Computed values

reaction Rh(EtCp)(CO)* → Rh(EtCp)* + CO* on Rh(111) / RPBE//rev-vdW-DF2 / E_a from the adsorbed reactant 0.06 eV
the transition state of the gas-phase ligand exchange SiCl4 + Zn(C2H5)2 → SiCl3CH2CH3 + Zn(C2H5)Cl, singlet path / ωB97X-D3(BJ) / magnitude of the imaginary vibrational frequency 203 cm⁻¹ / length of the additional Cl-Zn bond between the two reactants 2.68 Å / MBO(Cl–Zn) for the additional bond between reactants 1 and 2 0.21 / length of the additional Si-Zn bond between the two reactants 2.74 Å / MBO(Si–Zn) for the additional bond between reactants 1 and 2 0.13 / q_Hirshfeld (first reactant fragment) -0.08 e
Ca–Zr pair (neutral atoms, isolated), CM-frame energies, classical scattering off the repulsive wall of the lowest electronic state found / scalar-relativistic CCSD(T) (remark: not checked against measurements; less sure, as one determinant describes the pair poorly) / momentum-transfer cross section at 100 eV 4.21 Å² / momentum-transfer cross section at 300 eV 2.52 Å² / momentum-transfer cross section at 1000 eV 1.29 Å²
twin boundary on the (33-61) plane of WC-structure WC / DFT-r2SCAN (remark: not checked against measurements) / work of separation 4.20 J m-2
NH2/NH3-terminated AlN(0001), with NH2 on 3/4 and NH3 on 1/4 of the topmost Al atoms, 3-hexyne adsorbed, 1.00 nm² supercell / r2SCAN+rVV10 (remark: the polar slab has an unscreened field) / shortest H–H distance between the molecule and the surface 2.24 Å / total Bader charge of the adsorbed molecule -0.01 e
amorphous Al2O3 film surface with an areal OH density of 7.2/nm², reaction O-H* + Hf(NMe2)4 → O-Hf(NMe2)3* + HNMe2 (Hf(NMe2)4 = tetrakis(dimethylamido)hafnium) at a full inhibitor layer of bis(dimethylamino)dimethylsilane (bound by SiMe2(NMe2)2 + H* → SiC4H12N* + C2H7N; 1.8 per nm²), supercell area 1.11 nm², p_gas = 10 Pa / transition-state theory on rev-vdW-DF2//r2SCAN+rVV10 (remark: not checked against measurements; one patch of a glass that a learned potential made; the slab has a lower form; the top may be a constrained point on the way into the layer; with estimated vibrations) / log10 of the net turnover frequency in s⁻¹ at 150 °C, neglecting competing reactions -7.5 / log10 of the net turnover frequency in s⁻¹ at 250 °C, neglecting competing reactions -7.4 / log10 of the net turnover frequency in s⁻¹ at 350 °C, neglecting competing reactions -7.3
bare Ru(0001), reaction Mo(NMe2)4 → C8H23MoN4* + H* (by C-H scission; Mo(NMe2)4 = tetrakis(dimethylamido)molybdenum), 1.01 nm² cell / RPBE//r2SCAN+rVV10 (remark: not checked against measurements) / energy of the adsorbed products relative to the separated reactants -0.43 eV
reaction Ir(CH2CHCHCH2)Cp(g) + N2H4(g) → Ir(s) + 9/2 C2H2(g) + 3 H2(g) + N2(g) / ωB97M(2) with measured sublimation enthalpies (remark: the same calculation in ωB97M-V missed its lab check) / ΔH_298K for the reaction 7.98 eV
gaseous BMe2Br, name: bromodimethylborane / binary-encounter-Bethe (BEB) theory on Hartree-Fock orbitals with an ωB97M-V threshold (remark: not checked against measurements) / total cross section for ionization by electron impact at 100 eV 11.0 Å² / total cross section for ionization by electron impact at 200 eV 8.52 Å² / total cross section for ionization by electron impact at 500 eV 4.88 Å² / total cross section for ionization by electron impact at 1000 eV 2.93 Å²
Ag2CaGe2 (space group #139) / RPBE + Boltzmann transport (remark: the same calculation in r2SCAN missed its lab check) / ρ_ph along the a axis at 673 K 42.8 micro-ohm cm / c-axis phonon-limited resistivity at 673 K 21.4 micro-ohm cm / directionally averaged electron-phonon resistivity at 673 K 32.1 micro-ohm cm
SiPh(OMe)3 adsorbed on bare α-MoO3(010), 0.77 intact molecules per nm² / ωB97M-V//r2SCAN+rVV10 (remark: not checked against measurements) / E_slab+ads − E_slab − E_ads,free -0.60 eV
4H-CSi, strontium incorporated on the carbon sublattice, site 2a, first coordination shell 4 × Si, average site–Si distance 1.89 Å / DFT-r2SCAN (remark: this charge state isn't settled) / Bader charge on Sr for defect charge state q = +2 1.21 e
borosilicate glass with an atomic ratio B:Si = 4:15 (modeled as Si30B8O72), reaction Si-O + H2O → Si-OH + H-O of one molecule with one Si-O bond, avg. over 3 typical bond sites / rev-vdW-DF2 on r2SCAN+rVV10 geometries (remark: barely checked against measurements; the glass is a bond-switching model; probably about 0.2 eV too low, to judge by coupled cluster on molecules; at some sites a higher saddle may lie on the way) / energy of the transition state with respect to the separated reactants (free molecule and glass) 1.28 eV / energy barrier relative to the most stable pre-reaction complex at the bond 1.55 eV
gaseous HfCl3(NH2), name: amidotrichlorohafnium / CCSD(T)//ωB97X-D3(BJ) (remark: not checked against measurements) / vertical IE 10.50 eV / adiabatic ionization energy (AIE) 9.85 eV / vertical electron affinity -0.09 eV / adiabatic electron affinity EA_ad 0.71 eV / anion vertical electron detachment energy (VEDE) 2.11 eV
gas-phase dissociation MoMe(CO)3 → MoMe(CO)2 + CO / r2SCAN-D4//ωB97X-D3(BJ) (remark: not checked against measurements) / BDE at 0 K 1.96 eV
amorphous In-Ga-Zn oxide (In:Ga:Zn = 1:3:2), O atom (bonded to 1 In and 3 Ga; 3.75 Å from the defect) at interstitial H (charge -1; as H on metal; nearest metals Zn at 1.7 Å, Zn at 2.1 Å, Ga at 2.5 Å, In at 3.2 Å and Zn at 3.4 Å) / DFT-r2SCAN (remark: not checked against measurements; a learned potential made the glass; usually not the lowest form at this charge; without the cell's charged background, about 0.2 eV higher per unit of positive charge; with the core hole its sign may differ) / O 1s BE shift (initial state only) vs. mean O BE of the defect-free film 0.22 eV / ΔE_B(O 1s, initial state) with respect to the same site in the defect-free cell 0.08 eV